Computed values

SCAN0 run on wurtzite beryllium monosulfide, -1.5% biaxial strain in the (11-20) plane finished: computed energy band gap = 5.5 eV; vs experimental value: unstrained BeS (F-43m): band gap 5.5 eV
r2SCAN run on AlO (Imm2) finished: computed energy band gap = 2.5 eV